DFT results

calcium diazenide (CaN2), (100)-oriented film, thickness ≈ 9 Å, Sr substituted for the outermost Ca / DFT (PBE) / mean distance to the nearest neighbour: 1.620 Å / height between the outermost atoms: 7.520 Å / distance from a replaced site to the nearest atom of the rest of the film: 2.397 Å